Calculated properties

fluorine-passivated Si(100)-2×1 surface with one fluorine atom on each dimer atom, etch step Br2(g) → Br (on a further Si) + Br (on a further Si), with the surface's Si-Si parted (the first reaction of Br2 near the Si-Si back bond of (*Si)SiF3; once the site has reacted with 2 F2), 1.18 nm² cell by HSE06-D3(BJ)//r²SCAN+rVV10 (remark: r2SCAN+rVV10 missed its lab check on barriers; another bond may react more easily) -> energy barrier from the adsorbed reactants to the transition state 0.56 eV, transition state energy ETS referenced to the free reactants 0.29 eV, back-reaction barrier 3.05 eV, overall activation barrier ΔE‡ (largest uphill difference between any state and a subsequent one) 0.56 eV
monoclinic ZrO2 [P21/c], Al on Zr's site next to N on O's site, charge +1, spin 1/2, on the O site with 3 Zr at a mean 2.09 Å, about C1 symmetry, nucleus: Zr with 6 O at 2.03 to 2.30 Å and 1 N at 2.24 Å, 2.24 Å from the atom with the most spin by r²SCAN on HSE06 geometries (remark: this charge is never the stable one) -> ⁹¹Zr quadrupole coupling constant CQ -49.4 MHz, net spin within the atom's Voronoi cell -0.013 electrons
bare anatase TiO2(001), etch step CCl4(g) → CCl3 (near the surface, with no covalent bond to it) + Cl (on 1 Ti), with the surface's Ti-O and Ti-O parted, where the CCl3 is held as a cation (CCl4 breaking its C-Cl bond), 1.28 nm² cell by RPBE//r²SCAN+rVV10 (remark: not checked against measurements; the surface is metastable, as it has a lower form) -> E_ads before reaction (negative = bound) 0.24 eV, reaction energy from the separated reactants to the product 0.55 eV
wurtzite AlN [P63mc], Y on Al's site next to Zr on Al's site, charge 0, spin 1/2, about Cs symmetry, nucleus: Zr with 5 N at 2.05 to 2.72 Å, part of the defect and with the most spin by hybrid DFT (HSE06) (remark: hardly checked against measurements for such a metal; the orbital term is left out, and may be large; the isotropic part lacks core polarization) -> ⁹¹Zr anisotropic hyperfine coupling constant b (A∥ = a + 2b) 15.5 MHz
SiC [P63mc], Ta on Si's site at the C core of the Frank partial of vacancy type, 4H polytype, Burgers vector 1/4[0001], line along ⟨11-20⟩, fault plane (0001), lowest core structure found, one defect per 12.3 Å of line by DFT (r2SCAN) (remark: not checked against measurements) -> charge transition level ε(+1/0) at the dislocation core, relative to the bulk VBM 1.50 eV, charge transition level ε(0/-1) at the dislocation core, relative to the bulk VBM 1.65 eV, ε(+1/0) − E_VBM in the bulk 2.18 eV
gaseous Mg(SiMe3)2, name: bis(trimethylsilyl)magnesium by G0W0@ωB97X-D3(BJ)//ωB97X-D3(BJ) -> ionization energy of occupied level 1, counted from the highest, degenerate levels grouped 7.5 eV
amorphous multicomponent oxide with In, Ga and Zn cations in a mole ratio of 3:2:1, Zn atom (neighbours O at 2.03, 2.05, 2.07, 2.29 and 2.31 Å; H at 1.69 Å; nearest metal Zn at 2.77 Å; 1.69 Å from the defect) at an O vacancy holding one H (charge -1; as H on metal; the missing O was bonded to 1 In, 2 Ga and 1 Zn; nearest metals Ga at 1.8 Å, In at 1.9 Å, Ga at 2.3 Å, Zn at 2.3 Å and Ga at 3.5 Å) by DFT (r2SCAN) (remark: not checked against measurements; a learned potential made the glass; metals trap two of the electrons, and in HSE06 such forms are almost never as stable as charge +1; without the cell's charged background, about 0.2 eV higher per unit of positive charge; with the core hole its sign may differ) -> Zn 1s BE shift (initial state only) vs. mean Zn BE of the defect-free film 0.18 eV, Zn 1s binding energy shift in the initial-state approximation, relative to the same atom without the defect -0.07 eV
WCl5 adsorbed on Si-terminated tetragonal WSi2(112) precovered with 6.4 Cl per nm², 1.24 nm² cell by r²SCAN+rVV10//rev-vdW-DF2 (remark: the same calculation in rev-vdW-DF2 missed its lab check on clean surfaces; the surface itself rearranges; the layer has a lower arrangement that the search missed; may include a further rebuilding of the surface; it binds differently on the clean surface) -> adsorption energy penalty vs. the clean surface (positive = weaker binding) 2.52 eV
NH2-treated Ga dangling bond (N3 back-bonded) near the SiO2/Al0.25Ga0.75N interface on the polar faces, 0.6 Å into the Al0.25Ga0.75N from interface 1, the metal face, (0001), of Al0.25Ga0.75N against SiO2 by hybrid DFT (HSE06) (remark: one site in one model; the passivant also bonds to other atoms; its depth differs with its charge) -> M_tot (spin) for charge state 0 0.00 μ_B
amorphous multicomponent oxide with In, Ga and Zn cations in a mole ratio of 10:1:1, Zn atom (bonded to 4 O; 3.70 Å from the defect) at an O vacancy holding two H (charge 0; as two H on metals; the missing O was bonded to 2 In and 1 Ga; nearest metals In at 1.8 Å, In at 2.1 Å, Ga at 2.9 Å, In at 3.2 Å and In at 3.5 Å) by LAK on r²SCAN geometries (remark: such values missed their lab check; a learned potential made the glass) -> QCC C_Q for Zn-67 17.6 MHz
SiH2Cl2 on clean TaC(100), coverage 0.78 per nm², reacted: split into SiH2Cl (on C and Ta) and Cl (on Ta), 1 Si-Cl bond opened by vdW-DF2 (remark: the same calculation in r2SCAN+rVV10 missed its lab check; other products may be lower) -> E_ads for reactive adsorption from the gas phase (negative if exothermic) -1.18 eV
Si-O bond cleavage in Si(C6H5)(OH)2-OSiH3 by HF2⁻ in water (cluster model of a low-k film or silane monolayer), 3 further explicit waters, etchant at 1 mol/L, associative path by r²SCAN-D4/SMD//B3LYP-D4 (remark: this method missed its lab check; the change with temperature is unreliable) -> decadic logarithm of the Eyring–Polanyi rate per bond in s⁻¹ at 80 °C with etchant at 1 mol dm⁻³ 5.4
aqueous cleavage of the Si-Si bond of Si(OH)3-SiH2PH2 (a cluster model of phosphorus-doped silicon) by water, 3 further explicit waters, in pure water, associative path by LC-ωPBE-D3(BJ)/SMD//B3LYP-D4 (remark: this method missed its lab check) -> Gibbs free energy barrier at 25 °C (largest rise from the reactants or any preceding minimum) 110.0 kJ mol⁻¹, log10 of the per-bond transition state theory rate in s⁻¹ at 25 °C in pure H2O -6.5
m-HfO2(-111) bearing 2.3 nm⁻² terminal and 2.3 nm⁻² bridging OH, then with F substituted for OH at 3.1 nm⁻², recoil ejection of HfF2 from the surface, kick along the outward normal to the group HfF2 as a whole with ligands that it shared with its neighbours, which has 5 Hf-O and 1 F-Hf bonds to the surface and whose Hf lies 1.85 Å below the highest atom, 1.31 nm² cell at 0 K, one trajectory after a recoil of 17.37 eV, the departing fragment being the kicked atoms with any ligands that hung on them, less any that have broken away by r²SCAN molecular dynamics (remark: may be off, as the trajectory didn't conserve energy well) -> height gained by the departing fragment at t = 155.8 fs 3.51 Å, height gained by the departing fragment at t = 205.3 fs 4.01 Å, height gained by the departing fragment at t = 263.8 fs 4.50 Å
atomic Cl on the Si-terminated C49-TiSi2(021) surface, axes a < c < b, 1.2 Cl atoms/nm², most stable site by rev-vdW-DF2 (remark: the real surface would probably be partly covered by its own adatoms) -> largest atomic displacement in the host lattice 0.32 Å, host strain energy E_strain 0.20 eV
F-43m InSb containing 4.5×10²⁰ cm⁻³ of Pb_In defects (3.12% of In sites), periodic array of neutral dopants, at the undoped r2SCAN+rVV10 lattice, no spin-orbit coupling by DFT (r2SCAN) (remark: not checked against measurements; its carriers are neither clearly free nor bound) -> VBM shift upon doping, with host-core alignment -0.015 eV, Bloch character retained by the valence band edge 100 %, Pb contribution to the valence band maximum 0.6 %
initially bare Si-Co-Si-trilayer-terminated CoSi2(111) after adsorption of 3.6 S per nm², 1.10 nm² cell by r²SCAN+rVV10 (remark: a rebuilt layer, which a real surface needn't reach) -> number of broken back bonds per cell 3
β-Si3N4(0001) with 6.0 NH2 and 6.0 NH per nm², band of the antisymmetric N-H stretch of weakly hydrogen-bonded NH2 bonded to Si (one mode per cell) at the reacting site before the step N-HfCl(NH2)2* + NH3 → N-Hf(NH2)3* + HCl (earlier: HfCl4 binds at N-H and loses Cl as HCl, then NH3 replaces the grafted group's Cl with NH2, releasing HCl (twice)), 1.5 nm² cell by DFT (PBEsol) -> average interatomic distance in the bonds that stretch 1.023 Å
amorphous In-Ga-Zn oxide (In:Ga:Zn = 1:1:4), O atom (bonded to 1 In, 1 Ga and 1 Zn; 2.80 Å from the defect) at an O vacancy with one H 4.2 Å away (charge -1; as H on metal; the missing O was bonded to 1 In and 3 Zn; the metals nearest to the vacant site are Ga at 1.5 Å, In at 1.8 Å, Zn at 2.5 Å, Zn at 2.6 Å and Zn at 3.3 Å) by DFT (r2SCAN) (remark: not checked against measurements; a learned potential made the glass; metals trap two of the electrons, and in HSE06 such forms are almost never as stable as charge +1; without the cell's charged background, about 0.2 eV higher per unit of positive charge; with the core hole its sign may differ) -> O 1s BE shift (initial state only) vs. mean O BE of the defect-free film -0.25 eV, O 1s binding energy shift in the initial-state approximation, relative to the same atom without the defect -0.21 eV
theta-Al2O3 [C2/m, monoclinic], N replacing O adjacent to an Al vacancy, charge 0, spin 1, on the Al site with 4 O at a mean 1.77 Å and the O site with 3 Al at a mean 1.83 Å, about Cs symmetry, nucleus: Al with 6 O at 1.89 to 1.98 Å, part of the defect, 3.75 Å from the atom with the most spin by r²SCAN on HSE06 geometries -> ²⁷Al quadrupolar coupling constant 6.70 MHz, net spin within the atom's Voronoi cell 0.000 electrons
bare cubic TaN(100), distorted, C atom (bonded to O and W; one of 4 alike) of intact adsorbed W(CO)6, coverage 0.65 per nm² by RPBE ΔSCF on r²SCAN+rVV10 geometries (remark: its lab check passed, but had no case like this; the thin slab distorts; the surface is metastable, as it has a lower form; a lower magnetic state wasn't used; the slab is probably too thin, so it may be 0.4 eV off) -> C 1s core-level binding energy relative to EF (calibrated against one experimental peak) 285.99 eV
a single Nb adatom on bare InAs(110) by HSE06+D3(BJ)//r²SCAN+rVV10 (remark: the same calculation in r2SCAN+rVV10 missed its lab check on metal adatoms; the adatom is metastable, as it's lower once it enters or rearranges the surface; it lies within the top layers, so is no ordinary adatom; functionals disagree on its spin) -> energy change on adsorbing an isolated atom on the surface (negative if bound) -3.673 eV
reaction Pt(CH3)2(CO)2* → Pt(CH2)(CH3)(CO)2* + H* on Si-terminated PtSi(011) (axes b < a < c) precovered with 3.8 CH3 per nm², 1.58 nm² cell by harmonic transition-state theory on RPBE//rev-vdW-DF2 (remark: may be too fast, as any rise to the separated fragments isn't counted) -> log10 of the reactive sticking coefficient at 300 °C, neglecting site blocking by the layer -18.6
a-InZnO (In:Zn = 1:1), O atom (bonded to 4 In; 2.91 Å from the defect) at an O vacancy holding one H (charge +1; as H on metal; the missing O was bonded to 2 In and 2 Zn; nearest metals Zn at 1.9 Å, In at 2.1 Å, Zn at 2.6 Å, In at 3.0 Å and In at 3.6 Å) by HSE06 on r²SCAN geometries (remark: such values missed their lab check; a learned potential made the glass) -> C_Q(¹⁷O) -1.85 MHz